First-principles data

According to r2SCAN+U, Fe3(BO3)2 (space group Pnnm) has a constant-volume specific heat capacity at 298 K of 0.645 J g⁻¹ K⁻¹.

At the r2SCAN+rVV10 level, BaCa2SbP (space group P4mm) shows an average on-site IFC (Ba) of 45 N/m, an average on-site IFC (Ca) of 85 N/m, an average on-site IFC (Sb) of 57 N/m and an average on-site IFC (P) of 113 N/m.